DFT results

| crystal | space group | case | theory | remark | highest phonon wavenumber at q = 0 (without LO–TO splitting) [cm^-1] |
|---|---|---|---|---|---|
| B2Al2N3As | Pmm2 | - | HSE06 | without LO-TO splitting | 955 |
| tetragonal Mg2SeTe | I-42d | -2.4% equibiaxial strain in (001) | r2SCAN | without LO-TO splitting | 318 |
| orthorhombic BaO3 | Aea2 | at a pressure of 5 GPa | MACE-MPA-0 (machine-learned potential) | doubtful: it relaxed to a cell whose proportions differ from the given one's by over 8%; without LO-TO splitting | 872 |
| monoclinic Mg4Pt3AuGa2 | C2 | +2% equibiaxial strain in (001) | r2SCAN | without LO-TO splitting | 280 |
| Sn5Ge4Si | Imm2 | - | r2SCAN | without LO-TO splitting | 345 |
| tetragonal Hf2Ge | I4/mcm | -3% equibiaxial strain in (001) | rev-vdW-DF2 | without LO-TO splitting | 256 |
| monoclinic Zn2TeSe | Cm | +2.4% equibiaxial strain in (001) | PBEsol | without LO-TO splitting | 233 |
| tetragonal BaNiPF | P4/nmm | (001) in-plane biaxial strain of +1.6%, no out-of-plane cell relaxation | PBEsol | without LO-TO splitting | 321 |
| B2 PdIn | - | - | PBEsol | without LO-TO splitting | 145 |
| trigonal TiNbNi2Zn2 | P-3m1 | at a pressure of 20 GPa | GAM | without LO-TO splitting | 368 |
| monoclinic TlLiMg3O4 | Cm | - | SevenNet-0+D3(BJ) (machine-learned potential) | without LO-TO splitting | 615 |
| monoclinic Rh4As4Te3S | Cm | - | MACE-MPA-0 (machine-learned potential) | without LO-TO splitting | 257 |
| tetragonal Ir2PtNi | I-4m2 | fixed Ir2CoNi cell | PET-OMat-S (machine-learned potential) | without LO-TO splitting | 269 |
| tetragonal Rb5AgO2Te | P4/mmm | - | HSE06 | without LO-TO splitting | 516 |
| orthorhombic ZrTiGe2O8 | Immm | - | rigid-ion Morse (force field) | without LO-TO splitting | 1006 |
| full-Heusler MnCo2Al | - | -0.8% equibiaxial strain in (001) | HSE12s | doubtful; without LO-TO splitting | 275 |
| rhombohedral InGaAl3N5 | R3m | - | PET-MAD-S 1.6 (machine-learned potential) | without LO-TO splitting | 830 |
| tetragonal AuGaS2 | I-42d | - | HSE06 | without LO-TO splitting | 359 |
| orthorhombic Rb2PdF3I | Amm2 | - | PBEsol | without LO-TO splitting | 504 |
| tetragonal Ga2GeSe | I-42d | at a pressure of 2 GPa | r2SCAN | without LO-TO splitting | 306 |
| monoclinic HfSnPtSe6 | Cm | fixed TiSnPtSe6 cell | rVV10 | without LO-TO splitting | 235 |
| hexagonal La2PtPdP2 | P-6m2 | +2% equibiaxial strain in (0001) | HSE06 | without LO-TO splitting | 251 |
| cubic VRuP | F-43m | - | PET-MAD-S 1.6 (machine-learned potential) | without LO-TO splitting | 317 |
| PtCu3Ag2 | P-3m1 | on the lattice of NiCu3Ag2 | PBEsol | without LO-TO splitting | 263 |
| monoclinic Sc2GaN3 | P21/m | - | PET-OMAD-S (machine-learned potential) | without LO-TO splitting | 663 |
| tetragonal Nb2Co | I4/mcm | +3% equibiaxial strain in (110) | HSE06 | without LO-TO splitting | 285 |
| trigonal Cd3HgZn2Te6 | P3m1 | - | PBEsol | without LO-TO splitting | 188 |
| cubic SiF4 | I-43m | at a pressure of 4 GPa | rVV10 | without LO-TO splitting | 929 |
| rhombohedral Ti5Si | R32 | - | HSE06 | without LO-TO splitting | 396 |
| Ga3AlAs2Sb2 | P3m1 | -3% biaxial strain in the (11-20) plane, other dimensions held | PET-MAD-S 1.6 (machine-learned potential) | without LO-TO splitting | 393 |
| monoclinic Cd4SSe3 | Pm | (001) in-plane biaxial strain of +1.6%, no out-of-plane cell relaxation | PET-OMat-S (machine-learned potential) | without LO-TO splitting | 233 |
| monoclinic Ni4InSb | C2/m | - | HSE06 | without LO-TO splitting | 224 |